Formula; Space group; System; Functional; Remark; Result
LuOs2Si2; I4/mmm; (101) top surface, current along [010], single crystal with fully diffuse surfaces; r2SCAN + a Boltzmann size-effect model; "not checked against measurements; its bulk resistivity comes from a calculation that missed its lab check"; "electrical resistivity as a 5 nm thin film at 295 K 38.3 μΩ-cm; electrical resistivity as a 10 nm thin film at 295 K 29.7 μΩ-cm; electrical resistivity as a 20 nm thin film at 295 K 25.3 μΩ-cm"
Pd5AgP; P4/mmm, no. 123; single-crystalline, (001) top surface, in-plane current with I ⟂ [100], specularity parameter p = 0 at all surfaces; r2SCAN + a Boltzmann size-effect model; "not checked against measurements; its bulk resistivity comes from a calculation that missed its lab check"; "electrical resistivity as a 5 nm thin film at 295 K 20.2 μΩ-cm; electrical resistivity as a 10 nm thin film at 295 K 15.0 μΩ-cm; electrical resistivity as a 20 nm thin film at 295 K 11.9 μΩ-cm"
hexagonal ReB2; -; Fuchs–Sondheimer p = 0, no grain-boundary scattering, averaged over orientations; r2SCAN + a Boltzmann size-effect model; "not checked against measurements; its bulk resistivity comes from a calculation that missed its lab check"; "electrical resistivity as a 5 nm thin film at 295 K 23.4 μΩ-cm; electrical resistivity as a 10 nm thin film at 295 K 16.6 μΩ-cm; electrical resistivity as a 20 nm thin film at 295 K 12.9 μΩ-cm; electrical resistivity as a 50 nm thin film at 295 K 10.7 μΩ-cm"
Au2Be; I4/mmm; (100) top surface, current in that plane and perpendicular to [010], single crystal with fully diffuse surfaces; r2SCAN + a Boltzmann size-effect model; "not checked against measurements; its bulk resistivity comes from a calculation that missed its lab check"; "electrical resistivity as a 5 nm thin film at 295 K 16.7 μΩ-cm; electrical resistivity as a 10 nm thin film at 295 K 12.3 μΩ-cm; electrical resistivity as a 20 nm thin film at 295 K 10.1 μΩ-cm"
hcp Ca; -; (11-20) single crystal, transport along [0001], fully diffuse surface scattering (p = 0); r2SCAN + a Boltzmann size-effect model; -; "electrical resistivity as a 5 nm thin film at 295 K 17.1 μΩ-cm; electrical resistivity as a 10 nm thin film at 295 K 12.3 μΩ-cm; electrical resistivity as a 20 nm thin film at 295 K 9.65 μΩ-cm"
TiPt8; I4/mmm, no. 139; (110) single crystal, transport along [001], fully diffuse surface scattering (p = 0); r2SCAN + a Boltzmann size-effect model; "not checked against measurements; its bulk resistivity comes from a calculation that missed its lab check"; "electrical resistivity as a 5 nm thin film at 295 K 18.1 μΩ-cm; electrical resistivity as a 10 nm thin film at 295 K 15.0 μΩ-cm; electrical resistivity as a 20 nm thin film at 295 K 13.1 μΩ-cm"
hcp Re; -; (10-11) single crystal, transport along [-12-10], fully diffuse surface scattering (p = 0); PBEsol + a Boltzmann size-effect model; the lattice has imaginary phonons at 295 K in one or more functionals; "electrical resistivity as a 5 nm thin film at 295 K 21.2 μΩ-cm; electrical resistivity as a 10 nm thin film at 295 K 17.6 μΩ-cm; electrical resistivity as a 20 nm thin film at 295 K 15.7 μΩ-cm"
PtIn2; Fm-3m, no. 225; (111) single crystal, transport along [10-1], fully diffuse surface scattering (p = 0); r2SCAN + a Boltzmann size-effect model; "not checked against measurements; its bulk resistivity comes from a calculation that missed its lab check"; "electrical resistivity as a 5 nm thin film at 295 K 15.8 μΩ-cm; electrical resistivity as a 10 nm thin film at 295 K 10.7 μΩ-cm; electrical resistivity as a 20 nm thin film at 295 K 8.06 μΩ-cm"
L21 MgNi2Sn; -; Fuchs–Sondheimer p = 0, no grain-boundary scattering, averaged over orientations; r2SCAN + a Boltzmann size-effect model; "not checked against measurements; its bulk resistivity comes from a calculation that missed its lab check"; "electrical resistivity as a 5 nm thin film at 295 K 17.3 μΩ-cm; electrical resistivity as a 10 nm thin film at 295 K 13.2 μΩ-cm; electrical resistivity as a 20 nm thin film at 295 K 10.9 μΩ-cm; electrical resistivity as a 50 nm thin film at 295 K 9.40 μΩ-cm"
L12 YIn3; -; Fuchs–Sondheimer p = 0, no grain-boundary scattering, averaged over orientations; RPBE + a Boltzmann size-effect model; "not checked against measurements; its bulk resistivity comes from a calculation that missed its lab check"; "electrical resistivity as a 5 nm thin film at 295 K 26.7 μΩ-cm; electrical resistivity as a 10 nm thin film at 295 K 21.0 μΩ-cm; electrical resistivity as a 20 nm thin film at 295 K 18.0 μΩ-cm; electrical resistivity as a 50 nm thin film at 295 K 16.3 μΩ-cm"
CsCl-type MgRh; -; Fuchs–Sondheimer p = 0, no grain-boundary scattering, averaged over orientations; RPBE + a Boltzmann size-effect model; "not checked against measurements; its bulk resistivity comes from a calculation that missed its lab check"; "electrical resistivity as a 5 nm thin film at 295 K 12.4 μΩ-cm; electrical resistivity as a 10 nm thin film at 295 K 8.87 μΩ-cm; electrical resistivity as a 20 nm thin film at 295 K 6.92 μΩ-cm; electrical resistivity as a 50 nm thin film at 295 K 5.71 μΩ-cm"
PtPb; P63/mmc, no. 194; single-crystalline, (10-11) top surface, in-plane current with I ⟂ [-12-10], specularity parameter p = 0 at all surfaces; r2SCAN + a Boltzmann size-effect model; "not checked against measurements; its bulk resistivity comes from a calculation that missed its lab check"; "electrical resistivity as a 5 nm thin film at 295 K 37.3 μΩ-cm; electrical resistivity as a 10 nm thin film at 295 K 29.9 μΩ-cm; electrical resistivity as a 20 nm thin film at 295 K 26.2 μΩ-cm"